m-zirconium(IV) oxide, N substitutional on O next to a N substitutional on O, charge -1, spin 1/2, on the O site with 4 Zr at a mean 2.21 Å and the O site with 4 Zr at a mean 2.21 Å, about Ci symmetry, nucleus: Zr with 5 O at 2.07 to 2.30 Å and 2 N at 2.12 to 2.26 Å, 2.12 Å from the atom with the most spin, mean of 2 alike
functional: DD-PBE0 on HSE06 geometries
remark: this charge is never the stable one; the isotropic part lacks core polarization
⁹¹Zr anisotropic hyperfine coupling constant b (A∥ = a + 2b): -3.09 MHz